First-principles data

r2SCAN meta-GGA predicts that a defect pair of Al at a substitutional site and O at a substitutional site in cubic diamond (C) (charge -2, C1 symmetry, atom: the defect's O, with 1 C and 1 Al as neighbours) has a largest wavenumber from the one-atom partial Hessian (rest of the lattice frozen) of 1203 cm⁻¹, a middle principal Einstein frequency of the atom with the rest of the lattice held fixed of 653 cm⁻¹ and an Einstein wavenumber along the softest principal axis (all other atoms fixed) of 404 cm⁻¹.

RPBE at r2SCAN's lattice predicts that a defect pair of a Be substitutional on B and a C substitutional on B in BN (F-43m, cubic) (charge 0, Cs symmetry, atom: the defect's C, with 4 N as neighbours) has a largest wavenumber from the one-atom partial Hessian (rest of the lattice frozen) of 980 cm⁻¹.

r2SCAN meta-GGA predicts that Al on Zr's site next to N on O's site in monoclinic ZrO2 (P21/c) (charge +3, at a 3-fold site of O, C1 symmetry, atom: the defect's Al, with 4 O and 1 N as neighbours) has a largest wavenumber from the one-atom partial Hessian (rest of the lattice frozen) of 541 cm⁻¹, a middle principal Einstein frequency of the atom with the rest of the lattice held fixed of 458 cm⁻¹ and an Einstein wavenumber along the softest principal axis (all other atoms fixed) of 400 cm⁻¹.

r2SCAN meta-GGA gives a defect pair of a Ga substitutional on Al and a N interstitial in 2H-AlN (charge +3, C1 symmetry, atom: the defect's N, with 1 N and 1 Al as neighbours) (remark: the structure may be metastable in r2SCAN) a largest wavenumber from the one-atom partial Hessian (rest of the lattice frozen) of 1499 cm⁻¹, a middle principal Einstein frequency of the atom with the rest of the lattice held fixed of 306 cm⁻¹ and an Einstein wavenumber along the softest principal axis (all other atoms fixed) of 286 cm⁻¹.

r2SCAN meta-GGA predicts that a defect pair of a B substitutional on Mg and a F substitutional on O in MgO (Fm-3m, cubic) (charge -1, C1 but nearly Cs symmetry, atom: the defect's F, with 4 Mg as neighbours) has a largest wavenumber from the one-atom partial Hessian (rest of the lattice frozen) of 472 cm⁻¹, a middle principal Einstein frequency of the atom with the rest of the lattice held fixed of 385 cm⁻¹ and an Einstein wavenumber along the softest principal axis (all other atoms fixed) of 243 cm⁻¹.

r2SCAN meta-GGA predicts that S on O's site in monoclinic HfO2 (P21/c) (charge +2, at a 3-fold site of O, C1 symmetry, atom: the defect's S, with 1 O and 3 Hf as neighbours) has a largest wavenumber from the one-atom partial Hessian (rest of the lattice frozen) of 467 cm⁻¹, a middle principal Einstein frequency of the atom with the rest of the lattice held fixed of 360 cm⁻¹ and an Einstein wavenumber along the softest principal axis (all other atoms fixed) of 283 cm⁻¹.

r2SCAN meta-GGA predicts that a defect pair of a Si substitutional on Y and the H interstitial in cubic Y2O3 (charge 0, C3 symmetry, atom: the defect's Si, with 1 H and 3 O as neighbours) (remark: the structure may be metastable in r2SCAN) has a largest wavenumber from the one-atom partial Hessian (rest of the lattice frozen) of 605 cm⁻¹, a middle principal Einstein frequency of the atom with the rest of the lattice held fixed of 580 cm⁻¹ and an Einstein wavenumber along the softest principal axis (all other atoms fixed) of 579 cm⁻¹.

r2SCAN meta-GGA gives a defect pair of As on the Ga site and a B substitutional on Ga in zinc-blende GaAs (F-43m, cubic) (charge 0, Cs symmetry, atom: the defect's B, with 4 As as neighbours) a largest wavenumber from the one-atom partial Hessian (rest of the lattice frozen) of 505 cm⁻¹, a middle principal Einstein frequency of the atom with the rest of the lattice held fixed of 484 cm⁻¹ and an Einstein wavenumber along the softest principal axis (all other atoms fixed) of 464 cm⁻¹.

RPBE at r2SCAN's lattice gives a defect pair of a F substitutional on N and a Mn substitutional on Ga in wurtzite GaN (charge +1, Cs symmetry, atom: the defect's F, with 3 Ga and 1 Mn as neighbours) a largest wavenumber from the one-atom partial Hessian (rest of the lattice frozen) of 261 cm⁻¹.

r2SCAN meta-GGA gives Al on La's site next to N on O's site in hexagonal La2O3 (P-3m1) (charge +4, at a 4-fold site of O, C1 symmetry, atom: the defect's N, with 2 O, 1 Al and 2 La as neighbours) a largest wavenumber from the one-atom partial Hessian (rest of the lattice frozen) of 979 cm⁻¹, a middle principal Einstein frequency of the atom with the rest of the lattice held fixed of 744 cm⁻¹ and an Einstein wavenumber along the softest principal axis (all other atoms fixed) of 355 cm⁻¹.

r2SCAN meta-GGA gives a defect pair of a Be substitutional on Si and the F interstitial in 4H-SiC (P63mc, hexagonal) (4H polytype, charge 0, Cs symmetry, atom: the defect's Be, with 1 F and 2 C as neighbours) a largest wavenumber from the one-atom partial Hessian (rest of the lattice frozen) of 808 cm⁻¹, a middle principal Einstein frequency of the atom with the rest of the lattice held fixed of 769 cm⁻¹ and an Einstein wavenumber along the softest principal axis (all other atoms fixed) of 371 cm⁻¹.